DFT results

Crystal	Symmetry	System	Method	Remark	Substitution energy [eV]
quaternary Heusler CrFeCoGa	-	Mo-on-Cr substitution (MoCr), substitution level 1/8	DFT (LDA)	doubtful: it includes the strain energy of another functional's geometry	-0.02
Ti3Zn3N	Fd-3m, cubic	vanadium-on-Ti substitution, substitution level 1/12	optPBE-vdW	-	0.64
SrLaAuIn	F-43m, cubic	Ca-on-La substitution (CaLa), substitution level 1/8	DFT (r2SCAN)	-	0.33
In2GaBAs4	Pm, monoclinic	Se-on-As substitution (SeAs) (site 7 of 8), substitution level 1/16	hybrid DFT (HSE06)	doubtful	0.14
Y2IrNi3Ga4	C222, orthorhombic	Cu-on-Ni substitution (CuNi) (4-fold site), substitution level 1/9	DFT (PBEsol)	-	0.39
HfPtSi	Pnma	As substituting for Si, 1 in 8	hybrid DFT (HSE06)	-	0.75
Ti5Sn3	P63/mcm, hexagonal	Cd-on-Sn substitution (CdSn), substitution level 1/12	r²SCAN+SOC	doubtful: it includes the strain energy of another functional's geometry	1.41
Mg4AlSn	P4/mmm	Zn substituting for Al, 1 in 4	vdW-DF-C09	doubtful: it includes the strain energy of another functional's geometry	-0.09
Mn5Si3-type Ti5Si3	-	Cd-on-Si substitution (CdSi), substitution level 1/12	rev-vdW-DF2	doubtful: it includes the strain energy of another functional's geometry	2.93
HfMo3Se2Te6	P3m1, trigonal	Br-on-Te substitution (BrTe) (site 6 of 6), substitution level 1/24	rVV10	-	-1.50
NaGeSbO5	C2/c, monoclinic	S-on-O substitution (SO) (site 2 of 3), substitution level 1/20	PBEsol+D3	doubtful: it includes the strain energy of another functional's geometry	2.76
Mn3Pd4Zn	I4/mmm	In substituting for Zn, 1 in 4	r²SCAN+rVV10	doubtful: it includes the strain energy of another functional's geometry	0.05
MoSi2-type Ti2Pd	I4/mmm	Pt substituting for Ti, 1 in 18	GAM	doubtful: it includes the strain energy of another functional's geometry	-0.06
chalcopyrite CuInSe2	I-42d	Na substituting for In, 1 in 8	DFT (r2SCAN)	-	0.27
keatite (SiO2)	P43212, tetragonal	P-on-Si substitution (PSi) (site 1 of 2), substitution level 1/12	r²SCAN+rVV10	-	6.19
Zr2BiAs	P63/mmc, hexagonal	Pb-on-Bi substitution (PbBi), substitution level 1/8	BEEF-vdW	doubtful: it includes the strain energy of another functional's geometry	0.74
Ag2HgGeTe4	I-4, tetragonal	Al-on-Hg substitution (AlHg), substitution level 1/4	r²SCAN+D3(BJ)	-	-0.39
PdIn	C2/m, monoclinic	Pb-on-In substitution (PbIn) (next to 5 In and 6 Pd), substitution level 1/15	DFT (r2SCAN)	-	0.65
Ru3Pt	P63/mmc, hexagonal	Ag-on-Ru substitution (AgRu), substitution level 1/18	SevenNet-l3i5 (machine-learned potential)	-	1.32
CaRuRhC2	I-4m2, tetragonal	Pd-on-Ru substitution (PdRu), substitution level 1/5	DFT (LDA)	doubtful: it includes the strain energy of another functional's geometry	0.65
Ti2Si3C5	Imm2, orthorhombic	Ge-on-C substitution (GeC) (next to 4 Si), substitution level 1/25	vdW-DF3-opt1	-	2.30
CaFePN	P4/nmm, tetragonal	Na-on-Ca substitution (NaCa), substitution level 1/8	hybrid DFT (HSE06)	-	2.20
Sc2TiRh5B2	P4/mbm	Ta substituting for Sc, 1 in 8	DFT (PBEsol)	-	1.72
ordered Ba0.5Ca0.5AgAs	P-3m1, trigonal	Pb-on-Ag substitution (PbAg), substitution level 1/8	r²SCAN+rVV10	doubtful: it includes the strain energy of another functional's geometry	1.51
A15 Nb3Si	-	Co-on-Nb substitution (CoNb), substitution level 1/24	hybrid DFT (HSE06)	-	0.63
ordered Mg2In2.5Ga0.5	P4/mmm, tetragonal	Ge-on-Ga substitution (GeGa), substitution level 1/4	DFT (PBEsol)	doubtful	0.17
BeHg3S4	P1	Al substituting for Hg (site 3 of 3), 1 in 12	PET-MAD-S 1.6 (machine-learned potential)	-	-2.63
MgB4	Pnma	Cu substituting for B (6-fold site), 1 in 32	hybrid DFT (HSE06)	-	3.34
Ca4OCl6	P63mc, hexagonal	N-on-O substitution (NO), substitution level 1/4	DFT (LDA)	doubtful: it includes the strain energy of another functional's geometry	5.94
Cd7Se3Te4	P1, triclinic	Sb-on-Te substitution (SbTe) (site 2 of 4), substitution level 1/8	DFT (PBEsol)	-	1.49
Pb4Sn3S6Se	Cm, monoclinic	Cd-on-Pb substitution (CdPb) (site 1 of 4), substitution level 1/12	optB88-vdW	-	0.26
V3Al	P4/mmm, tetragonal	Cr-on-vanadium substitution (Cr(V)) (9-fold site), substitution level 1/24	r²SCAN+rVV10	-	0.64